DFT results

formula, symmetry, case, method, remark, "log10 diffusivity (m²/s, T = 100 °C)", "log10 diffusivity (m²/s, T = 400 °C)", "log10 diffusivity (m²/s, T = 800 °C)", diffusion activation energy Q (from the slope of the Arrhenius plot at 400 °C) [eV], log₁₀[D₀/(m² s⁻¹)] at 400 °C
cubic W, No. 223, interstitial S diffusion, r2SCAN + harmonic transition-state theory, "not checked against measurements; most of the impurity would be trapped at vacancies, so a measured diffusivity would be lower", -17.7, -12.5, -10.1, 0.87, -6.0
Ta5N6, P63/mcm, "F migration by the interstitial mechanism, in the slowest direction, within the (001) plane", PBEsol + harmonic transition-state theory on rescaled r2SCAN geometries and vibrations, "not checked against measurements; the real crystal is probably full of vacancies, unlike this ideal one; one saddle of the network is mostly a move of host atoms, with an assumed prefactor; most of the impurity would be trapped at vacancies, so a measured diffusivity would be lower", -58.7, -35.6, -24.9, 3.84, -6.8